compound & case & functional & remark & result \\
\hline
freestanding (010)-oriented monoclinic ZrO$_{2}$ (P21/c) thin film with a thickness of 6 cation layers & with 4 H2O taken up on each face per 27 Å² cell & one-shot HSE06 on r²SCAN+rVV10 orbitals and geometries & not checked against measurements & energy relative to the bulk monoclinic (P21/c) phase and free H2O at 0 K -197.5 meV per cation \\
substrate-free HfO$_{2}$ film 5 cation layers thick, cut parallel to the (211) plane of the antipolar Pbca crystal & indexed on a 10.0 × 5.2 × 5.0 Å cell, with 4 H2O taken up on each face per 89 Å² cell & PBEsol on r²SCAN+rVV10 geometries & not checked against measurements & energy relative to the bulk monoclinic (P21/c) phase and free H2O at 0 K 127.3 meV per cation; energy of the crystal that it was cut from relative to the bulk monoclinic (P21/c) phase 42.3 meV per cation \\
unsupported 8-cation-layer (110) slab cleaved from ferroelectric o-Hf$_{0.5}$Zr$_{0.5}$O$_{2}$ (Pca21) & polar axis c, Hf and Zr in alternate planes, with 5 H2O taken up on each face per 37 Å² cell & PBEsol on r²SCAN+rVV10 geometries & not checked against measurements & energy relative to the bulk monoclinic (P21/c) phase and free H2O at 0 K -236.0 meV per cation; energy of the crystal that it was cut from relative to the bulk monoclinic (P21/c) phase 55.8 meV per cation \\